First-principles data

formula; system; theory; remark; interatomic distance between bonded W and H atoms [angstrom]; minimum W–W bond length [angstrom]; W-W bond length (max) [angstrom]
clean W(110) surface; "surface W atom (bonded to H and 10 W; level with the adsorbate-free surface's top heavy atom; one of 3 alike) beside the adsorbed product of the step Me* → CH2* + H* (earlier: Me is adsorbed alone), coverage = 0.88/nm2"; r2SCAN+rVV10; the product may have lower forms; 2.03; 2.69; 3.18